Simulation summary

| compound | system | functional | remark | log10 of the molecular desorption rate constant in s⁻¹ at 350 °C | log10 of the molecular desorption rate constant in s⁻¹ at 450 °C |
|---|---|---|---|---|---|
| methylated amorphous SiO2 (a model of SiOCH), with 2.8 Si-CH3 and 1.4 OH per nm², carrying the product of O-H* + Mo(PhEt)2 → O-Mo(PhEt)(PhEt·H)* | H2 adsorbed, 1.45 nm² cell | transition-state theory on r²SCAN+rVV10 | not checked against measurements; one patch of a glass that a learned potential made; the precursor's own reaction is doubtful; the slab may have a lower form | 13.0 | 13.0 |